{"formula": "hydrogen-passivated Si(100)-2×1 surface with a single H on every dimer atom", "case": "Sb atom (in C4H10O2Sb; bonded to 2 O, and to Si of the surface) of the adsorbed product of the step Si-H* + Sb(OEt)3 → Si-Sb(OEt)2* + EtOH, θ = 0.85 nm⁻²", "xc": "r2SCAN ΔSCF on r2SCAN+rVV10 geometries", "remark": "not checked against measurements; the product may have lower forms", "initial-state part of the Sb 3d5/2 shift (relative to Sb bonded to 3 O in gaseous Sb(OEt)3) [eV]": 0.00}